Computed values

## ScNi₃Zn₂ in No. 191
GGA-PBE results
density: 6.88 g/cm³
energy above competing phases: 39 meV/atom
cohesive energy: 3.78 eV/atom
states at Fermi level: 0.55 per eV per atom

## selenious anhydride in No. 135
diffusion Monte Carlo on cohesion (with LDA's fixed nodes) results
cohesive energy by diffusion Monte Carlo: 3.32 eV per atom

## Zr₃Fe₃Ga₂Si in No. 189, no spin
GGA-PBE results
shear modulus: 80 GPa
Young's modulus: 205 GPa

## Hg₃O₂F₂ in No. 2
r²SCAN+D4 results
magnetic moment: 0.00 μB per atom

## Fe₃O₅ in No. 15
r²SCAN+U results
largest atomic moment: 3.81 μB
magnetisation: 0.00 T
size of the spin polarisation at Fermi level: 0.0 %
lead of parallel spins over the best other order: -139 meV per magnetic atom

## RbK₂As₇ in No. 2
evGW0 from r²SCAN results
least direct gap by evGW0: 2.60 eV

## BiAu₃S₃ in No. 164
r²SCAN+D4 results
volume: 26.8 Å³ per atom

## LaCo₂ in No. 191
GGA-PBE results
shear modulus: 32 GPa
Young's modulus: 86 GPa